## Ca2FeSi2 in C2/m
r2SCAN meta-GGA results
elastic tensor component C11: 88.6 GPa
elastic tensor component C12: 40.2 GPa
elastic tensor component C13: 30.9 GPa
elastic tensor component C22: 132 GPa
elastic tensor component C23: 27.5 GPa
elastic tensor component C33: 139 GPa

## RbTl2TaSe4 in I-42m
HSE06 hybrid DFT results
calculated minimum direct band gap: 2.99 eV
calculated E_g (with SOC): 2.60 eV
calculated min. direct gap (incl. SOC): 2.76 eV

## PbAtF in P4/nmm
r2SCAN shifted to the HSE06 gap with spin–orbit coupling results
refractive index for 589 nm light polarised normal to the c axis: 3.47
refractive index n_c at 589 nm: 2.67

## Sr3Ir2Ge4 in C2/m
r2SCAN meta-GGA results
absorptive part of the interband relative permittivity at 3 eV: 9.8
absorptive part of the interband relative permittivity at 5 eV: 6.7